DFT results

With GGA-PBEsol, we obtain for damiaoite (PtIn2) a phonon-limited resistivity at 300 K along the best direction of 5.71 μΩ cm, a ratio of the highest to the lowest resistivity by direction of 1.00, a phonon-limited resistivity at 77 K by Ziman's formula of 1.14 μΩ cm, a rise of the phonon-limited resistivity with temperature at 300 K of 0.35 % per K, a Drude lifetime of the electrons at 300 K of 14.0 fs and a plasma energy in PBEsol of 7.84 eV.
Calculations on monoclinic NaTl4 in C2/m with r²SCAN yield a highest vibration at Γ, without the longitudinal shift of 112 cm⁻¹, a lowest optical vibration of 19 cm⁻¹ and a frequency of Na in step with its own copies of 96 cm⁻¹.
Calculations on rhombohedral MnRhIrSi in R-3m with GGA-PBE yield a largest atomic moment of 3.59 μB, a magnetisation of 1.03 T, a size of the spin polarisation at Fermi level of 5 % and a lead of parallel spins over the best other order of 12 meV per magnetic atom.
Calculations on AgBa2PF2 in P63/mmc with BEEF-vdW yield a density of 5.15 g/cm³.
With r²SCAN, we obtain for trigonal SiCF2 in P3m1 a magnetic moment of 0.00 μB per atom.
Calculations on NaAuBi in F-43m with r²SCAN yield a density of 9.21 g/cm³, an energy above competing phases of 24 meV/atom, a cohesive energy of 2.57 eV/atom and a states at Fermi level of 0.45 per eV per atom.
With phonons alone in r2SCAN, at 300 K, we obtain for tetragonal PtAu in P4/nmm a mean free path of electrons at 300 K in r2SCAN of 12.8 nm.
With r2SCAN with independent particles and HSE06's gap, where absorption reaches 1 per μm, we obtain for SnTaNF4 in P4 (remark: 0.65 eV above the gap) a photon energy at which absorption reaches 1 per μm of 3.71 eV.
With r2SCAN+U, we obtain for rhombohedral MgFeO3 in R3 a volume of 9.8 Å³ per atom.
Calculations on hexagonal Mg2OsSi in P6_3/mmc with r²SCAN yield a formation energy of -0.27 eV per atom.
With r²SCAN, we obtain for hexagonal Th3PtCd5 in P-62m a density of 10.72 g/cm³, an energy above competing phases of 48 meV/atom, a cohesive energy of 3.61 eV/atom and a states at Fermi level of 0.58 per eV per atom.
Calculations on tetragonal NaCdAs in P4/nmm with r2SCAN+rVV10 yield a hole mass in the heaviest direction of 1.37 mₑ, a holes' distance to the next band at their edge of 0.00 eV, an electrons' least distance to the next band, among the states near their edge of 1.20 eV, a holes' least distance to the next band, among the states near their edge of 0.00 eV, a mean mass of the heavier carrier of 0.38 mₑ and a contrast between the electrons' and the holes' directions of 2.4.